Crystal, Case, Functional, Remark, Mean effective coordination number of Al, Mean bond length of Al [Å], Mean Bader charge of Al [e], Mean number of cations bound to F, Mean bond length of F [Å], Mean Bader charge of F [e]
"slab model of the monoclinic ZrO₂ (1̄11) surface (P21/c, free-standing, 6 cation layers)", "bare film, 1 Zr replaced by Al and 1 O replaced by F per 44 Å², dopants one cation layer below the surface", r2SCAN+rVV10, not checked against measurements, 5.1, 1.911, 2.52, 3, 2.270, -0.83